DFT results

* crystalline SiGe (F-43m) containing 6.25 Mn_Ge impurities per hundred Ge sites (1.5×10²¹ cm⁻³), periodically doped ordered alloy, neutral impurities, r2SCAN cell parameters from before doping, excluding SOC: HSE06 on r2SCAN geometries (remark: not checked against measurements; its carriers are neither clearly free nor bound; the valence band edge is ill-defined) energy shift on doping of the lowest component of the split valence band maximum in the majority-spin channel -0.624 eV, weight of the valence band maximum (VBM) state in its lowest split level, majority spin 38 %, energy shift on doping of the second-lowest component of the split valence band maximum in the majority-spin channel 0.932 eV, spectral weight of the 2nd-lowest sublevel of the split VB edge for majority spin 57 %
* heavily carbon-doped AlN (P63mc, 6.25% of the aluminum replaced, 3.0×10²¹ dopant atoms/cm³), periodic array of neutral dopants, undoped r2SCAN lattice, site symmetry m, no SOC: HSE06 on r2SCAN geometries (remark: not checked against measurements) energy shift on doping of the lowest component of the split valence band maximum in the majority-spin channel -0.086 eV, weight of the valence band maximum (VBM) state in its lowest split level, majority spin 67 %, energy shift on doping of the second-lowest component of the split valence band maximum in the majority-spin channel 0.501 eV, spectral weight of the 2nd-lowest sublevel of the split VB edge for majority spin 17 %
* bulk Ge (Fd-3m) containing Mg_Ge defects at a site fraction of 0.781% (3.4×10²⁰ cm⁻³), periodic dopants in charge state q = 0, undoped lattice parameters from r2SCAN, w/o SOC, CB edge taken as Ec(L): r2SCAN (remark: not checked against measurements) doping-induced shift of the lowest sublevel of the split valence band edge -0.411 eV, SW of the lowest VBM sublevel 16 %, doping-induced shift of the second-lowest sublevel of the split valence band edge 0.139 eV, Bloch spectral weight of the second level of the split VBM in order of increasing energy 82 %
* HfS2 (P-3m1) with As on 5.56% of the S sites (1.7×10²¹ cm⁻³), bulk layered crystal, periodic array of neutral dopants, at the undoped r2SCAN+rVV10 lattice, no spin-orbit coupling: TASK on r2SCAN+rVV10 geometries (remark: not checked against measurements; its carriers are neither clearly free nor bound; the valence band edge is ill-defined) dopant-induced shift ΔE of the lowest-lying sublevel of the minority-spin valence-band edge -0.232 eV, minority-spin spectral weight of the lowest VBM sublevel 51 %, shift of the second-lowest minority-spin VBM-derived level upon doping 0.841 eV, VBM spectral weight in the second lowest of its split levels (minority spin) 42 %
* crystalline AlP (F-43m) containing 6.25 Cd_Al impurities per hundred Al sites (1.5×10²¹ cm⁻³), neutral dopants in a periodic supercell, undoped r2SCAN lattice parameters, without SOC: HSE06 on r2SCAN geometries (remark: not checked against measurements) doping-induced shift of the lowest sublevel of the split valence band edge -0.523 eV, SW of the lowest VBM sublevel 17 %, doping-induced shift of the second-lowest sublevel of the split valence band edge 0.238 eV, Bloch spectral weight of the second level of the split VBM in order of increasing energy 79 %
* 3C-SiC:Tl (F-43m, [Tl] = 1.5×10²¹ cm⁻³, 3.12% of Si sites), neutral dopants in a periodic supercell, undoped r2SCAN lattice parameters, without SOC: TASK on r2SCAN geometries (remark: not checked against measurements; its carriers are neither clearly free nor bound; the valence band edge is ill-defined) dopant-induced shift ΔE of the lowest-lying sublevel of the minority-spin valence-band edge -0.361 eV, minority-spin spectral weight of the lowest VBM sublevel 46 %, shift of the second-lowest minority-spin VBM-derived level upon doping 0.385 eV, VBM spectral weight in the second lowest of its split levels (minority spin) 49 %